formula	space group	theory	remark	net moment [μB/atom]
GdPbY	P6_3/mmc, #194	DFT-r2SCAN	-	2.99
Al8Ni3Pt5	Pm-3m, #221	DFT-PBE	-	0.00
KSbSr	Pnma, #62	r²SCANh	-	0.00
Cl6LiVW	P312, #149	r²SCAN+U	-	0.00
Ba4F6H2Pd	I4/mmm, #139	r²SCAN+rVV10	-	0.00
AuNdSb	P6_3/mmc, #194	DFT-PBE	4f moments left out	0.00
Cu3LaZn2	P6/mmm, #191	DFT-r2SCAN	-	0.00
Ge4Ni4Sc3	Immm, #71	DFT-r2SCAN	-	0.00
Ba9H4Hf7O25	P1, #1	DFT-HSE06	-	0.00
Mo3RbTe3	P6_3/m, #176	DFT-r2SCAN	-	0.00
F7Lu2Tl	Cmmm, #65	DFT-r2SCAN	-	0.00
Fe5Li3S8	P1, #1	DFT-r2SCAN	-	0.19
GdLuN2	R-3m, #166	DFT-PBE	-	1.75
Li2Ni2ZnGa3	Pn-3m	DFT-PBE	-	0.00
NNbS	Pmmn, #59	r²SCAN+D3	-	0.00
thiospinel FeLu2S4	-	DFT-r2SCAN	-	0.00
Lu3SbF12	P3m1	DFT-r2SCAN	-	0.00
H4K2Mg	I4/mmm, #139	DFT-HSE06	-	0.00
Cs2Cu2Se4Sn	Cm, #8	DFT-HSE06	-	0.00
Hg3CdS4	P3121	DFT-r2SCAN	-	0.00
CIrZr3	Cmcm, #63	DFT-r2SCAN	-	0.00
Ba4MnO5	Pmmn	DFT-r2SCAN	-	0.00
TaRh	P4/mmm	DFT-PBE	-	0.00
KMn2VS4	P2	r²SCAN+rVV10	-	0.00
CuS4Ta2	P3m1, #156	r²SCAN+rVV10	-	0.00
double perovskite La2LiO6Sb	-	r²SCANh	-	0.00
CaMn4O5	I4/m, #87	r²SCAN+U	-	0.00
La(OH)3·H2O	Pm, #6	r²SCAN+rVV10	-	0.00
K4Mn2OsAs4	I-42m	r²SCAN+rVV10	-	0.00
Fe3MnO8V	Cm, #8	DFT-r2SCAN	-	0.00
Cs2Hg3Li2S5	Cm, #8	r²SCAN+rVV10	-	0.00
F6MnTl2	F-43m, #216	r²SCAN+U	-	0.00